{"compound": "In2Al5P2As5", "space_group": "Cm, monoclinic", "system": "Hg_In (next to 4 As), 1 out of 6", "method": "LDA", "calculated widest gap near the Fermi level [eV]": 0.807, "calculated gap between filled and empty levels [eV]": 0.000}
{"compound": "chromium zirconium sulfide Cr2ZrS4", "system": "(001) film, slab thickness of about 11 Å, indexed in the ordered cell, S atoms nearest the surface replaced with Te", "method": "PBEsol", "work function [eV]": 4.5}
{"compound": "copper zinc aluminum selenide Cu2ZnAlSe4", "space_group": "I-42m, tetragonal", "system": "Si_Al, 1 out of 4", "method": "LDA", "remark": "doubtful: it includes the strain energy of another functional's geometry", "substitution energy [eV]": 1.0}
{"compound": "intermetallic Sc6NiGa2", "space_group": "P-62m, hexagonal", "system": "neutral Ni_Sc (13-fold site), supercell of 27 atoms", "method": "r²SCAN", "mean outward shift of the defect site's first shell of neighbours [Å]": -0.073, "largest shift of a host atom [Å]": 0.158}